Simulation summary

Formula & System & Method & Remark & Result \\
\hline
H-transfer step H$_{2}$O$_{2}$(ad) + hfac(ad) → OOH(ad) + hfacH(ad) on the (111) facet of Rh & Hhfac: hexafluoroacetylacetone (enol), hfac: hexafluoroacetylacetonate & harmonic transition-state theory on r2SCAN+rVV10//rev-vdW-DF2 & the same calculation in rev-vdW-DF2 missed its lab check on barriers; a lower minimum lies just before the saddle; the slab's lower magnetic state isn't used & log10 of the forward rate constant in s⁻¹ at 200 °C, per site at unit coverages 10.8; log10 of the forward rate constant in s⁻¹ at 300 °C, per site at unit coverages 10.9; log10 of the forward rate constant in s⁻¹ at 400 °C, per site at unit coverages 10.9 \\
Ru(PF$_{2}$)$_{2}$* dissociation into Ru(PF$_{2}$)* and PF$_{2}$* on Ru(0001) & - & harmonic transition-state theory on RPBE//rev-vdW-DF2 & the saddle has no imaginary mode on a rigid slab & log10(k$_{1}$/s⁻¹), forward step, T = 200 °C 9.4; log10(k$_{1}$/s⁻¹), forward step, T = 300 °C 9.9; log10(k$_{1}$/s⁻¹), forward step, T = 400 °C 10.3; log10 of the backward rate constant in site⁻¹ s⁻¹ at 300 °C and unit coverages 11.1 \\
the reaction CCHCHCHC* → CCHCHCC* + H* on Al/Ni-terminated NiAl(110) precovered with 8.5 O per nm² & 0.94 nm² cell & harmonic transition-state theory on rev-vdW-DF2 & this method missed its lab check on clean surfaces' barriers; the layer rearranges into a higher form than its reference, and a lower one may exist; the surface itself rearranges & log10(k$_{1}$/s⁻¹), forward step, T = 200 °C -11.5; log10(k$_{1}$/s⁻¹), forward step, T = 300 °C -7.2; log10(k$_{1}$/s⁻¹), forward step, T = 400 °C -4.1; log10 of the backward rate constant in site⁻¹ s⁻¹ at 300 °C and unit coverages 3.5 \\
reaction H2* + F* → HF* + H* on Si-terminated hexagonal MoSi2(10-11) & - & harmonic transition-state theory on r2SCAN+rVV10//rev-vdW-DF2 & the same calculation in rev-vdW-DF2 missed its lab check on barriers; DFT didn't follow the whole path & log10 of the forward rate constant in s⁻¹ at 200 °C, per site at unit coverages -3.8; log10 of the forward rate constant in s⁻¹ at 300 °C, per site at unit coverages -1.5; log10 of the forward rate constant in s⁻¹ at 400 °C, per site at unit coverages 0.1; log10 of the backward rate constant in site⁻¹ s⁻¹ at 300 °C and unit coverages 5.9 \\